DFT results

Within transition-state theory on HSE06-D3(BJ)//r²SCAN+rVV10, H2 adsorbed on amorphous MoO3 with 4.1 OH per nm² (a model of molybdenum's native oxide), carrying the product of Mo(cht)(CO)3 → Mo(cht)(CO)2* + CO (1.46 nm² periodic slab, gas held at 10 Pa) (remark: not checked against measurements; one patch of a glass that a learned potential made; the precursor's own reaction is doubtful; the reference surface relaxed to a lower form) is found to have a log10(θ) at adsorption-desorption equilibrium for the intact molecule, 250 °C, reactions ignored of -5.4.
Bis(acetylacetonato)dicarbonylruthenium adsorbed on TiN(111) terminated by a full O overlayer where the next N plane would sit, with one H per three O (1.62 nm² periodic slab, gas held at 10 Pa) was studied in transition-state theory on rev-vdW-DF2//r²SCAN+rVV10 (remark: not checked against measurements), where its log10(θ) at adsorption-desorption equilibrium for the intact molecule, 250 °C, reactions ignored equals -10.0.
Within transition-state theory on ωB97M-V//r²SCAN+rVV10, MoO2Cl2 adsorbed on aminated (001) facet of monoclinic HfO₂ with bridge sites occupied by NH₂ at 3.8 groups/nm² and OH at 3.8 groups/nm² (1.06 nm² periodic slab, gas held at 10 Pa) (remark: not checked against measurements; the slab has a lower form) is found to have a log10(θ) at adsorption-desorption equilibrium for the intact molecule, 250 °C, reactions ignored of 0.0.
Within transition-state theory on r²SCAN+rVV10, tris(tert-butoxy)(hydroxy)silane adsorbed on a full inhibitor layer of aniline (bound by aniline → C6H6N* + ½ H2; 1.9 per nm²), less one molecule per cell, on bare Ru(0001) slab (1.57 nm² periodic slab, gas held at 10 Pa) (remark: not checked against measurements; with estimated vibrations) is found to have a log10(θ) at adsorption-desorption equilibrium for the intact molecule, 250 °C, reactions ignored of 0.0.
HfCl4 adsorbed on a full inhibitor layer of aniline (bound by aniline → aniline*; 1.8 per nm²) on bare Pt(111) slab (1.67 nm² periodic slab, gas held at 10 Pa) was studied in transition-state theory on optB88-vdW//r²SCAN+rVV10 (remark: not checked against measurements; it binds more strongly between the inhibitors; rates may be too high at low temperature; with estimated vibrations), where its log10(θ) at adsorption-desorption equilibrium for the intact molecule, 250 °C, reactions ignored equals -1.2.
Within transition-state theory on rev-vdW-DF2//r²SCAN+rVV10, H2 adsorbed on amorphous WO3 with 4.1 OH per nm² (a model of tungsten's native oxide), carrying the product of O-H* + Ru(dmbd)(CO)3 → O-Ru(CO)3(dmbd·H)* (1.46 nm² periodic slab, gas held at 10 Pa) (remark: not checked against measurements; one patch of a glass that a learned potential made) is found to have a log10(θ) at adsorption-desorption equilibrium for the intact molecule, 250 °C, reactions ignored of -7.7.
H2 adsorbed on AlN(0001), with NH2 on three in four of the top Al atoms and NH3 on the rest, carrying the product of N-H* + MoOF4 → N-MoOF3* + HF (1.00 nm² cell, gas at 10 Pa) was studied in transition-state theory on rev-vdW-DF2//r²SCAN+rVV10 (remark: not checked against measurements; the polar slab has an unscreened field; the precursor's own reaction is doubtful; the reference surface relaxed to a lower form), where its log10(θ) at adsorption-desorption equilibrium for the intact molecule, 250 °C, reactions ignored equals -8.1.
Bis(ethylbenzene)molybdenum adsorbed on β-Si₃N₄(0001) with 6.0 OH/nm² and 6.0 NH/nm² (1.50 nm² periodic slab, gas held at 10 Pa) was studied in transition-state theory on optB88-vdW//r²SCAN+rVV10 (remark: not checked against measurements; the slab has a lower form), where its log10(θ) at adsorption-desorption equilibrium for the intact molecule, 250 °C, reactions ignored equals -4.7.
Within transition-state theory on r²SCAN+rVV10, Mo(CO)6 adsorbed on a full inhibitor layer of trimethoxy(phenyl)silane (bound by SiPh(OMe)3 → SiC9H13O3* + ½ H2; 1.3 per nm²), less one molecule per cell, on bare W(110) slab (1.48 nm² periodic slab, gas held at 10 Pa) (remark: not checked against measurements; the adsorbed molecule has taken so much charge that it has all but reacted; with estimated vibrations) is found to have a log10(θ) at adsorption-desorption equilibrium for the intact molecule, 250 °C, reactions ignored of 0.0.
MoCl5 adsorbed on a full inhibitor layer of (dimethylamino)dimethyl(octyl)silane (bound by SiMe2(nOct)(NMe2) + H* → SiC10H23* + C2H7N; 2.8 per nm²), less one molecule per cell, on amorphous SiO2 with 4.1 OH per nm² (1.45 nm² cell, gas at 10 Pa) was studied in transition-state theory on optB88-vdW//r²SCAN+rVV10 (remark: not checked against measurements; a better pose may have been missed; one patch of a glass that a learned potential made; the reference layer relaxed to a lower form; the slab has a lower form; with estimated vibrations), where its log10(θ) at adsorption-desorption equilibrium for the intact molecule, 400 °C, reactions ignored equals -6.9.
MoCl5 adsorbed on bare Cu(100) (1.01 nm² cell, gas at 10 Pa) was studied in transition-state theory on optB88-vdW//r²SCAN+rVV10 (remark: not checked against measurements), where its log10(θ) at adsorption-desorption equilibrium for the intact molecule, 250 °C, reactions ignored equals 0.0.
Within transition-state theory on r²SCAN+rVV10, H2 adsorbed on Si(100)-(2×1), with one H on each dimer atom, carrying the product of Si-H* + Mo(NMe2)4 → Si-Mo(NMe2)3* + HNMe2 (1.18 nm² cell, gas at 10 Pa) (remark: not checked against measurements; the precursor's own reaction is doubtful) is found to have a log10(θ) at adsorption-desorption equilibrium for the intact molecule, 250 °C, reactions ignored of -8.8.